Computed values

Q: What does HISS give for N on O's site in amorphous InGaZnO4 (cooled at 3 K/ps) (at an O site originally bonded to Zn at 1.98 Å, In at 2.15 Å, In at 2.17 Å, In at 2.19 Å) (remark: a learned potential made the glass; not checked against measurements, and a related check on crystals missed; a single hole may be bound too weakly; one site in one model)?
A: The effective correlation energy U_eff is 0.29 eV.